ZnSnSe (space group R3m)
functional: DFT-PBEsol
density: 5.364 g/cm³
mean distance to the nearest neighbour: 2.582 Å
lattice constant a: 3.654 Å
lattice constant c: 21.12 Å
mean distance from the Zn site to its 8 nearest neighbours: 3.403 Å

GeSeTe (space group P3m1, #156)
functional: rev-vdW-DF2
density: 6.294 g/cm³
mean distance to the nearest neighbour: 2.797 Å
lattice constant a: 4.018 Å
lattice constant c: 5.269 Å
mean distance from the Ge site to its 6 nearest neighbours: 2.812 Å
observed: GeSeTe (α): density 5.6 g/cm³

WPbO3 (space group Cmmm, #65)
functional: DFT-PBEsol
density: 11.47 g/cm³
mean distance to the nearest neighbour: 2.160 Å
lattice constant a: 5.635 Å
lattice constant b: 5.652 Å
lattice constant c: 3.991 Å
mean distance from the Pb site to its 12 nearest neighbours: 2.822 Å

Pb5Co2 (space group R-3m, #166)
functional: DFT-r2SCAN
density: 11.47 g/cm³
mean distance to the nearest neighbour: 2.736 Å
lattice constant a: 4.611 Å
lattice constant c: 27.21 Å
mean distance from the Co site to its 8 nearest neighbours: 2.789 Å

Mg4Mo2N (space group I4/mmm)
functional: DFT-r2SCAN
density: 4.163 g/cm³
mean distance to the nearest neighbour: 2.197 Å
lattice constant a: 3.761 Å
lattice constant c: 17.10 Å
mean distance from the Mo site to its 9 nearest neighbours: 2.947 Å

Al2ZnO4 spinel (space group Fd-3m, #227), -1% uniaxial strain along [110]
functional: DFT-HSE06
density: 4.624 g/cm³
mean distance to the nearest neighbour: 1.913 Å
shortest distance from O to its first shell of neighbours: 1.905 Å
longest distance from O to its first shell of neighbours: 1.952 Å
mean transverse strain: 0.268 %
observed: unstrained Al2ZnO4 (gahnite, Fd-3m): density 4.6 g/cm³ (single crystal)

Be2AsN3 (space group Cmc2_1, #36)
functional: DFT-HSE06
density: 4.380 g/cm³
mean distance to the nearest neighbour: 1.748 Å
lattice constant a: 8.679 Å
lattice constant b: 4.997 Å
lattice constant c: 4.719 Å
mean distance from the As site to its 4 nearest neighbours: 1.796 Å

SrGa2PtO6 (space group R-3)
functional: DFT-r2SCAN
density: 6.280 g/cm³
mean distance to the nearest neighbour: 2.017 Å
lattice constant a: 5.176 Å
lattice constant c: 17.72 Å
mean distance from the Ga site to its 3 nearest neighbours: 1.950 Å

CoSi2 (space group C2/m, #12)
functional: DFT-r2SCAN
density: 5.126 g/cm³
mean distance to the nearest neighbour: 2.279 Å
lattice constant a: 7.842 Å
lattice constant b: 3.337 Å
lattice constant c: 6.570 Å
β of the conventional cell: 119.8 °
observed: CoSi2 (fluorite, Fm-3m): density 4.94 g/cm³ (pycnometry)

Al2Co3Nb3 (space group R32, #155)
functional: DFT-r2SCAN
density: 7.485 g/cm³
mean distance to the nearest neighbour: 2.484 Å
lattice constant a: 7.111 Å
lattice constant c: 7.744 Å
mean distance from the Nb site to its 12 nearest neighbours: 2.771 Å

Ga2AuAgSe4 (space group Ama2, #40)
functional: DFT-r2SCAN
density: 6.304 g/cm³
mean distance to the nearest neighbour: 2.455 Å
lattice constant a: 8.464 Å
lattice constant b: 8.363 Å
lattice constant c: 11.31 Å

Al3PdY4 (space group Pmm2, #25)
functional: DFT-r2SCAN
density: 4.646 g/cm³
mean distance to the nearest neighbour: 2.893 Å
lattice constant a: 3.856 Å
lattice constant b: 4.428 Å
lattice constant c: 11.36 Å
mean distance from the Pd site to its 9 nearest neighbours: 2.979 Å

HfTiAsSb (space group P3m1), P3m1 order with 38% unlike pairs
functional: DFT-r2SCAN
density: 8.541 g/cm³
mean distance to the nearest neighbour: 2.669 Å
lattice constant a: 3.843 Å
lattice constant c: 25.72 Å

GdAg2In (space group P4/mmm), P4/mmm order with 33% unlike pairs
functional: DFT-PBEsol
density: 9.355 g/cm³
mean distance to the nearest neighbour: 3.019 Å

Ga2Se3 (space group R-3, #148)
functional: DFT-r2SCAN
density: 5.651 g/cm³
mean distance to the nearest neighbour: 2.583 Å
lattice constant a: 6.454 Å
lattice constant c: 18.39 Å
mean distance from the Ga site to its 6 nearest neighbours: 2.604 Å

Hf5Si2N3 (space group R-3m, #166)
functional: DFT-r2SCAN
density: 11.68 g/cm³
mean distance to the nearest neighbour: 2.353 Å
lattice constant a: 3.183 Å
lattice constant c: 48.14 Å
mean distance from the Si site to its 12 nearest neighbours: 2.968 Å

HgCd2MgTe4 (space group P3m1, #156), P3m1 order with 10% unlike pairs
functional: DFT-HSE06
density: 5.700 g/cm³
mean distance to the nearest neighbour: 2.827 Å
lattice constant a: 4.623 Å
lattice constant c: 30.22 Å

Co5Hf (space group Cmmm, #65)
functional: DFT-r2SCAN
density: 10.72 g/cm³
mean distance to the nearest neighbour: 2.451 Å
lattice constant a: 3.589 Å
lattice constant b: 11.13 Å
lattice constant c: 3.669 Å
mean distance from the Co site to its 12 nearest neighbours: 2.575 Å

In2PdAgZr2Mg2 (space group P-4m2, #115)
functional: DFT-r2SCAN
density: 7.047 g/cm³
mean distance to the nearest neighbour: 2.943 Å
lattice constant a: 4.846 Å
lattice constant c: 6.771 Å
mean distance from the Ag site to its 8 nearest neighbours: 2.978 Å

Fe3W2As (space group P6_3/mmc, #194)
functional: DFT-PBEsol
density: 13.72 g/cm³
mean distance to the nearest neighbour: 2.447 Å
lattice constant a: 4.761 Å
lattice constant c: 7.524 Å
mean distance from the As site to its 6 nearest neighbours: 2.362 Å

Au2AgAsTe4 (space group I-42m, #121)
functional: DFT-r2SCAN
density: 7.294 g/cm³
mean distance to the nearest neighbour: 2.709 Å
lattice constant a: 6.332 Å
lattice constant c: 12.35 Å
mean distance from the Au site to its 4 nearest neighbours: 2.699 Å

PtSe2 (space group Pa-3, #205)
functional: r2SCAN+rVV10
density: 9.979 g/cm³
mean distance to the nearest neighbour: 2.541 Å
lattice constant a: 6.171 Å
shortest distance from Pt to another atom: 2.541 Å
observed: PtSe2 (P-3m1): density 9.53 g/cm³

Sc2Ti2BiSb (space group I4mm)
functional: DFT-PBEsol
density: 6.855 g/cm³
mean distance to the nearest neighbour: 2.881 Å
lattice constant a: 4.025 Å
lattice constant c: 15.45 Å
mean distance from the Sc site to its 5 nearest neighbours: 2.923 Å

ordered Sc0.75Al0.25N (space group P2/m, #10)
functional: DFT-r2SCAN
density: 4.209 g/cm³
mean distance to the nearest neighbour: 2.166 Å
lattice constant a: 5.417 Å
lattice constant b: 3.117 Å
lattice constant c: 10.33 Å
β of the conventional cell: 99.86 °